Calculated properties

Q: What does BEEF-vdW give for Ta3Mo5 (Imm2)?
A: The theoretical electronic band gap is 0.00 eV.

Q: What does MACE-MPA-0 (machine-learned potential) give for FeCo2Pd (P4/mmm)?
A: The average volume per atom is 12.5 Å³/atom.

Q: What does HSE06+D3(BJ) give for Si4H11NO2Te (Pmn21) (remark: doubtful)?
A: The reciprocal of the direction-averaged inverse hole effective mass is 4.117 m_e.

Q: What does DFT (LDA) give for YHf2N3 (I4/mmm)?
A: The theoretical electronic band gap is 0.00 eV.

Task: estimate the hybrid DFT (HSE06) result for BaAu2GeS2Se2 (P21212).
Answer: average volume per atom 27.2 Å³/atom

Task: estimate the DFT-PBEsol result for Mg4Co2NiZn (R-3m).
Answer: transverse sound velocity vt of the polycrystalline aggregate 2.277 km/s and θD from elastic constants 316.2 K

Q: What does DFT (LDA) give for VGe2 (P6222) (+1% biaxial strain in the (0001) plane) (remark: doubtful: the average over energy may be far from the value at the Fermi level itself, and can even change the other way)?
A: The density of states within about 0.2 eV of the Fermi energy is 0.610 states/eV per atom.

Q: What does hybrid DFT (HSE06) give for PbSn2MgTe4 (Pmm2)?
A: The theoretical lowest direct bandgap is 0.574 eV.

Q: What does DFT-PBEsol give for Zr2CdN (Cmcm)?
A: The density of states within about 0.2 eV of the Fermi energy is 0.535 states/eV per atom, the shear modulus (VRH average) is 76.10 GPa, the VRH Young's modulus is 192.7 GPa, the VRH Poisson's ratio is 0.266, the longitudinal sound speed in the polycrystalline material is 5.546 km/s and the transverse sound velocity vt of the polycrystalline aggregate is 3.132 km/s.

Task: estimate the PET-MAD-S 1.6 (machine-learned potential) result for NaLaZr2O6 (R3) (uniaxial [1-100] strain of -0.75%).
Answer: average volume per atom 13.5 Å³/atom

Task: estimate the DFT-PBEsol result for SrAl2As2 (R-3m).
Answer: enthalpy of formation -0.65 eV/atom

Task: estimate the PET-OMat-S (machine-learned potential) result for Be3CdS4 (P-43m) (cell parameters taken from Be3ZnS4).
Answer: bulk modulus B0 109 GPa